Simulation summary

| formula | case | theory | remark | transition level above valence band of amorphous In3GaZn2O8 (-1/-2) [eV] |
|---|---|---|---|---|
| interstitial O near the a-Al2O3/a-In3GaZn2O8 interface | 1.4 Å into the amorphous Al2O3 layer from interface #2, charge-+2 geometry bonded to 1 Al + 2 O, charge--2 geometry bonded to 3 Al + 1 In | DFT (r2SCAN) | one site in one model; a metastable level in HSE06; the glass itself may hold the carrier; includes a wider rearrangement of the stack; the same calculation in HSE06 missed its lab check | 0.49 |